DFT results

r2SCAN+rVV10 run on a free-standing (101) film of 5 cation layers cut from tetragonal (P42/nmc) HfO2, indexed on a 3.6 × 3.6 × 5.2 Å cell, with 3 NH3 taken up on each face per 45 Å² cell (remark: not checked against measurements; it may have no barrier to the lower form; only metastable) finished: surface energy γ (mean of both faces, relative to the crystal and free NH3 at 0 K) = 0.37 J/m^2, energy above the monoclinic bulk (space group P21/c), with NH3 referenced to the free molecule at 0 K = 230.5 meV per cation, integral adsorption energy per NH3, starting from the uncovered film (negative for exothermic uptake) = -1.106 eV, ΔE above the lowest-energy configuration found for the same film = 5 meV per cation
LDA on r2SCAN+rVV10 geometries run on unsupported 5-cation-layer ZrO2 (100) slab cleaved from the antipolar Pbca phase, indices based on a 10.1 × 5.3 × 5.1 Å unit cell, bare surfaces (remark: not checked against measurements; it may have no barrier to the lower form; only metastable) finished: surface energy γ (mean of both faces) = 2.12 J/m^2, ΔE_tot w.r.t. the bulk P21/c phase = 734.1 meV per cation, magnitude of the vacuum potential step across the slab = 0.05 eV
one-shot HSE06 on r2SCAN+rVV10 orbitals and geometries run on M-phase (P21/c) Hf0.5Zr0.5O2 (-111) film with 5 layers of metal ions and vacuum on both sides, Hf and Zr on alternate atomic planes, top and bottom surfaces each with 2 O exchanged for 2 NH per 44 Å² cell (remark: not checked against measurements) finished: surface energy γ (mean of both faces, relative to the crystal and free NH3 and H2O at 0 K) = 1.76 J/m^2, E − E_ref (ref.: bulk monoclinic P21/c with isolated NH3 and H2O at 0 K) = 483.0 meV per cation, energy per O-to-NH exchange on the clean film by reaction with NH3 and loss of H2O (products minus reactants) = 0.930 eV